Q: What does r2SCAN on HSE06 geometries give for Si-site Cr in 4H-CSi (4H polytype, charge +1, spin 1/2, on the hexagonal site of Si, about C1 symmetry, nucleus: Si with 4 C at 1.87 to 1.91 Å, 3.1 Å from the atom with the most spin, the higher in isotropic coupling's size of 2 such) (remark: the isotropic part lacks core polarization)?
A: The A_iso(²⁹Si) is -18.4 MHz and the anisotropic ²⁹Si hyperfine constant b (A∥ = a + 2b) is -2.18 MHz.

Task: estimate the PBEsol on HSE06 geometries result for Si-site Sn adjacent to F in an interstitial position in α-quartz O2Si (charge 0, spin 1/2, about C1 symmetry, nucleus: Si with 4 O at 1.59 to 1.68 Å, 1.68 Å from the atom with the most spin) (remark: HSE06, which gave the structure, may spread the hole too far; the isotropic part lacks core polarization).
Answer: A_iso(²⁹Si) 21.1 MHz and anisotropic ²⁹Si hyperfine constant b (A∥ = a + 2b) -0.64 MHz

Q: What does r2SCAN on HSE06 geometries give for a substitutional C dopant adjacent to a vacancy in diamond cubic Si in Fd-3m (charge -1, spin 1/2, about Cs symmetry, nucleus: Si with 4 Si at 2.36 Å, 3.8 Å from the atom with the most spin) (remark: the isotropic part lacks core polarization)?
A: The A_iso(²⁹Si) is -28.8 MHz and the anisotropic ²⁹Si hyperfine constant b (A∥ = a + 2b) is -4.74 MHz.

Q: What does r2SCAN on HSE06 geometries give for Si-site P adjacent to H in an interstitial position in zinc blende GeSi in F-43m (an ordered alloy, charge +1, spin 1/2, about C3v symmetry, nucleus: Si with 4 Ge at 2.39 to 2.40 Å, 5.79 Å from the atom with the most spin, mean of 3 alike) (remark: this charge is never the stable one; the isotropic part lacks core polarization)?
A: The A_iso(²⁹Si) is -24.8 MHz and the anisotropic ²⁹Si hyperfine constant b (A∥ = a + 2b) is -2.39 MHz.

Q: What does HSE give for P on Si's site in Si2N2O in Cmc21 (charge -2, spin 1/2, about C1 symmetry, nucleus: Si with 1 O at 1.63 Å and 3 N at 1.72 to 1.76 Å, 3.13 Å from the atom with the most spin) (remark: this charge is never the stable one; the isotropic part lacks core polarization)?
A: The A_iso(²⁹Si) is -11.5 MHz and the anisotropic ²⁹Si hyperfine constant b (A∥ = a + 2b) is -1.43 MHz.

Q: What does DD-PBE0 on HSE06 geometries give for Si on the N site adjacent to H in an interstitial position in beta-N4Si3 (charge -1, spin 1/2, on the N site with 3 Si at a mean 1.74 Å, about C1 symmetry, nucleus: Si with 3 N at 1.71 to 1.79 Å and 1 Si at 2.14 Å, 2.14 Å from the atom with the most spin) (remark: this charge is never the stable one; the isotropic part lacks core polarization)?
A: The A_iso(²⁹Si) is 23.6 MHz and the anisotropic ²⁹Si hyperfine constant b (A∥ = a + 2b) is -2.33 MHz.